r²SCAN+rVV10 run on C8H13NO5S (space group No. 36) finished: electron density of states mass = 4.8 m_e, effective density of conduction states at 300 K = 2.6e+20 per cm³, distance to the next conduction band = 0.03 eV, hole mass = 3.2 m_e, hole density of states mass = 4.4 m_e, effective density of valence states at 300 K = 2.3e+20 per cm³
r²SCAN+rVV10 run on CsBa2Br5 (space group No. 14) finished: electron density of states mass = 0.69 m_e, effective density of conduction states at 300 K = 1.4e+19 per cm³, distance to the next conduction band = 0.18 eV, hole mass = 5.8 m_e, hole density of states mass = 4.9 m_e, effective density of valence states at 300 K = 2.7e+20 per cm³
r²SCAN+rVV10 run on AcI2F (space group No. 160) finished: electron density of states mass = 1.1 m_e, effective density of conduction states at 300 K = 2.9e+19 per cm³, distance to the next conduction band = 1.48 eV, hole mass = 1.7 m_e, hole density of states mass = 3.5 m_e, effective density of valence states at 300 K = 1.7e+20 per cm³
r²SCAN+rVV10 run on Ba6PdSe5 (space group No. 12) finished: electron density of states mass = 3.5 m_e, effective density of conduction states at 300 K = 1.6e+20 per cm³, distance to the next conduction band = 0.18 eV, hole mass = 2.4 m_e, hole density of states mass = 5.1 m_e, effective density of valence states at 300 K = 2.9e+20 per cm³